DFT results

| formula | case | functional | remark | result |
|---|---|---|---|---|
| a 3-atom Ru cluster on TiN(111), with a full layer of O in the places of the next N, and H on one O in three | lowest form found, unreacted with the surface | RPBE | the same calculation in r2SCAN+rVV10 missed its lab check; rests on an intact structure that is metastable against reacting with the surface; an idealized termination | energy per atom to break the cluster up completely into isolated adatoms on the surface 1.67 eV; E_detach (one atom to an isolated adatom) 2.97 eV; formation energy per metal atom (reference: bulk metal) 3.28 eV; binding energy per atom relative to free atoms (positive = bound) 2.70 eV |
| Rh_n (n = 6) on a fluorinated α-Al2O3(0001) slab with 15.3 bridging F per nm² | putative global minimum, unreacted with the surface | r2SCAN+rVV10 | this method missed its lab check; its magnetic state differs between methods | energy per atom to break the cluster up completely into isolated adatoms on the surface 2.75 eV; E_detach (one atom to an isolated adatom) 3.67 eV; formation energy per metal atom (reference: bulk metal) 2.85 eV; binding energy per atom relative to free atoms (positive = bound) 2.94 eV; dissociation energy into adsorbed 4-atom and 2-atom clusters 4.85 eV; dissociation energy into adsorbed 3-atom and 3-atom clusters 5.37 eV |